compound & symmetry & case & theory & remark & electron effective mass m* [m_e] \\
\hline
RaMg2S3 & Immm & - & PBEsol & - & 0.42 \\
CuSe$_2$Cl & #14 & sheet, number of layers: 5 & HSE06+D3(BJ) & - & 0.97 \\
SnBa$_2$Te$_3$ & #15 & - & WC & - & 0.29 \\
ordered Hf$_{1.75}$Ti$_{1.25}$N$_4$ & #6 & - & LDA & doubtful & 1.21 \\
Cd$_2$Mg$_2$STe$_3$ & #8 & - & PBEsol & - & 0.14 \\
Sr$_4$SiGeO$_8$ & #65 & - & r2SCAN & - & 0.44 \\
ZnCaP & #12 & - & PBEsol & doubtful & 0.43 \\
Ag$_2$YLaCa$_2$Te$_6$ & #12 & - & PBEsol & - & 0.78 \\
La2SeF2Cl2 & R-3m & sheet, 1 layer & r²SCAN+rVV10 & - & 0.76 \\
SnO$_2$ & #164 & sheet, number of layers: 3 & optB88-vdW & - & 0.28 \\
Cu$_4$GaY$_3$O$_8$ & #12 & - & PBEsol & - & 0.68 \\
BeCd2O3 & Cmc21 & - & HSE12 & - & 0.30 \\
MgCaP$_2$Se$_6$ & #146 & - & rVV10 & - & 0.75 \\
TaNbSbO7F & Amm2 & - & r2SCAN & - & 0.34 \\
In$_4$Pd$_8$Ti$_6$ZrHfSb$_4$ & #5 & - & HSE06 & doubtful & 0.86 \\
ScOCl & #59 & - & r²SCAN+D3(BJ) & doubtful & 1.81 \\
TaLaSrBaO$_6$ & #8 & - & WC & - & 0.85 \\
α-ZrNCl & #59 & sheet, number of layers: 3 & r²SCAN+rVV10 & - & 0.36 \\
Al$_3$In$_2$P$_2$As$_3$ & #5 & - & r2SCAN & doubtful & 0.33 \\
Hg$_2$MgTe$_3$ & #36 & - & PBEsol & - & 0.04 \\
Bi$_2$SrO$_4$ & #166 & - & r²SCAN+D3(BJ) & - & 1.63 \\
Lu$_2$SbPO$_8$ & #111 & - & TASK & doubtful & 0.88 \\
PbAt$_2$ & #186 & sheet, number of layers: 4 & mBEEF & - & 0.20 \\
ScYN$_2$ & #141 & - & HSE06 & - & 0.24 \\